Crystal & Space group & Theory & Directionally averaged hole effective mass (harmonic mean) [mₑ] \\
\hline
indium gallium nitride (InGa3N4) & R3m, No. 160 & r²SCAN & 0.399 \\